{"compound": "K3RuO3", "space_group": "Cmcm", "method": "r²SCAN", "EFG tensor eigenvalue V_zz for Ru [×10²¹ V/m²]": -20.1, "EFG asymmetry (Ru)": 0.41, "abs(C_Q) for Ru [MHz]": 223, "highest nuclear quadrupole resonance frequency of ruthenium [MHz]": 65.0}